With PBEsol on r²SCAN+rVV10 geometries, we obtain for a free-standing (-111) film of 6 cation layers cut from monoclinic (P21/c) ZrO2 (with 2 H2O taken up on each face, doped with 1 Sr for Zr and 1 O vacancy per 44 Å² cell, dopants in the second cation layer) (remark: not checked against measurements) a solution energy with chemical potentials set by B1 SrO and m-ZrO₂ of 1.122 eV per Sr.